{"compound": "NiRh2Y4", "space_group": "R-3m, #166", "method": "r²SCAN", "hyperbolic spectral bandwidth Δ(ħω) [eV]": 0.00, "mean imaginary part of the interband dielectric function from 800 to 2500 nm": 29}
{"compound": "NiPtSi", "space_group": "Pnma", "method": "r²SCAN", "hyperbolic spectral bandwidth Δ(ħω) [eV]": 0.00, "mean imaginary part of the interband dielectric function from 800 to 2500 nm": 34}